compound & symmetry & functional & result \\
\hline
C$_{22}$H$_{16}$N$_2$ & P$\bar{1}$ & r2SCAN+rVV10 & m*$_{DOS}$ (electrons) 2.1 m₀; conduction-band effective DOS at 300 K 7.4e+19 per cm³; E$_{CB2}$ − E$_{CB1}$ 0.86 eV; effective mass (holes) 2.8 m₀; hole density-of-states effective mass 2.9 m₀; effective density of states in the valence band at 300 K 1.2e+20 per cm³ \\
Ra2LaRuO6 & Fm-3m & r2SCAN & m*$_{DOS}$ (electrons) 1.4 m₀; conduction-band effective DOS at 300 K 4.1e+19 per cm³; energy of the next same-spin conduction band above the lowest conduction band 0.45 eV; effective mass (holes) 2.9 m₀; hole density-of-states effective mass 3.6 m₀; effective density of states in the valence band at 300 K 1.7e+20 per cm³ \\
Co1 Pt2 Rb2 S4 & C2/m & r2SCAN+rVV10 & m*$_{DOS}$ (electrons) 6.7 m₀; conduction-band effective DOS at 300 K 4.3e+20 per cm³; energy of the next same-spin conduction band above the lowest conduction band 0.02 eV; effective mass (holes) 6.0 m₀; hole density-of-states effective mass 7.0 m₀; effective density of states in the valence band at 300 K 4.7e+20 per cm³ \\
Ba4 I4 Sn1 & C2/m & r2SCAN+rVV10 & m*$_{DOS}$ (electrons) 0.54 m₀; conduction-band effective DOS at 300 K 1e+19 per cm³; E$_{CB2}$ − E$_{CB1}$ 0.67 eV; effective mass (holes) 1.2 m₀; hole density-of-states effective mass 2.4 m₀; effective density of states in the valence band at 300 K 9.2e+19 per cm³ \\